* free-standing ZrO2 slab (parent phase: monoclinic P21/c, orientation: (-111), cation layers: 6), bare, doped with 1 Hf for Zr per 44 Å² cell, dopants in the middle layers: r2SCAN+rVV10 (remark: not checked against measurements) mean change on doping in the bond vectors of cation layer 1 (counted from the surface, mean of both faces) 0.00 Å, mean change on doping in the bond vectors of cation layer 2 (counted from the surface, mean of both faces) 0.01 Å, mean change on doping in the bond vectors of cation layer 3 (counted from the surface, mean of both faces) 0.01 Å